## CaLiCO₃F (space group P6̄m2, no. 187)
r2SCAN results
formation energy: -2.49 eV per atom

## ordered Ga₀.₂₅Al₀.₂₅In₀.₅Sb₀.₂₅As₀.₇₅ (space group Pmm2, no. 25)
WC results
formation energy: -0.23 eV per atom

## MoScMgO₄ (space group Imma, no. 74)
r2SCAN results
density of states N(E) averaged over approximately E_F ± 0.4 eV: 0.372 states/eV per atom

## ordered CaHf₀.₅Zr₀.₅P₂ (space group P2/m, no. 10)
MACE-MPA-0 (machine-learned potential) results
wavenumber of the lowest-lying optical phonon at the Brillouin zone centre (negative if imaginary): 92.37 cm-1

## NaZnAs (space group P-6m2)
HSE06 results
calculated min. direct gap: 1.057 eV

## SrB2C2 (space group I4/mcm)
PBEsol results
stiffness matrix element C33: 153.2 GPa
stiffness matrix element C44: 61.37 GPa
Poisson's ratio from the Hill-averaged bulk and shear moduli: 0.210
longitudinal sound velocity v_l (polycrystalline): 8.309 km s⁻¹
aggregate shear-wave velocity V_S: 5.034 km s⁻¹
Debye temperature derived from elastic moduli: 731.6 K

## ordered BaZr₀.₅Ti₀.₅O₃ (space group Fm3̄m, no. 225), -0.75% [111] uniaxial strain
PBEsol results
remark: without LO-TO splitting
highest Γ-point phonon frequency: 783 cm-1

## MgHgTe2 (space group Pmn21)
PET-MAD-S 1.6 (machine-learned potential) results
atomic volume: 34.6 Å3/atom